| formula | symmetry | case | method | result |
|---|---|---|---|---|
| Ti₂V₂O₉ | C2/m, monoclinic | - | r²SCAN+rVV10 | bulk modulus B 73 GPa |
| La4Si2O7Se3 | I41/amd | - | DFT (r2SCAN) | bulk modulus B 105 GPa |
| MgNb₃O₆ | P6̄2m, hexagonal | - | DFT (r2SCAN) | shear modulus of elasticity 70.8 GPa; E 184 GPa |
| Al₂GeSiAs₂O₁₂ | Cmm2, orthorhombic | - | DFT (r2SCAN) | density 5.22 g/cm3; E_hull (compound itself excluded from the hull) 35 meV per atom; atomisation energy per atom 5.31 eV atom⁻¹ |
| CsNaLu2Te4 | P63/mmc | - | r²SCAN+rVV10 | density 6.28 g/cm3; E_hull (compound itself excluded from the hull) 2 meV per atom; atomisation energy per atom 4.17 eV atom⁻¹ |
| fergusonite LaNbO₄ | C2/c, monoclinic | neutral oxygen-site vacancy (V_O) | r²SCAN with the RPA's correction | oxygen vacancy energy E_vac with the random-phase approximation (RPA) correction 6.12 eV |
| YHfAu₆ (110) | P4mm, tetragonal | - | DFT (r2SCAN) | surface energy σ 0.96 J/m² |
| Li2MgZnSb2 | P-4m2 | interstitial H | r²SCAN+rVV10 | binding energy of a single interstitial H atom -1.28 eV; partial atomic volume of a single added H atom 12.3 Å^3; net spin moment change of the simulation cell after inserting one hydrogen atom 0.00 Bohr magnetons |